Q: What does PBE give for Co6MoNb (P-6m2) (uniaxial strain ∥ [0001]: -2.25%)?
A: The spin polarisation near the Fermi level is 7.10 %, the energy relative to the unstrained cell is 7.836 meV/atom and the uniaxial stress, positive in tension is -8.552 GPa.

Q: What does RPBE give for Ti2ZrNbO8 (Pmm2) (remark: doubtful: the run may have ended in a false, metastable or unconverged electronic or spin state)?
A: The spin polarisation near the Fermi level is 38.18 % and the largest spin moment on one atom is 0.278 μB.

Q: What does PBEsol give for HgVTi (I4mm) (at the lattice parameters of ScVHg)?
A: The spin polarisation near the Fermi level is 5.40 % and the largest spin moment on one atom is 0.610 μB.

Q: What does PBEsol give for MnMg6LiO8 (P4/mmm) ((100) biaxial strain, ε = -1%) (remark: doubtful: the average over energy may be far from the value at the Fermi level itself, and can even change the other way)?
A: The spin polarisation near the Fermi level is 41.38 %.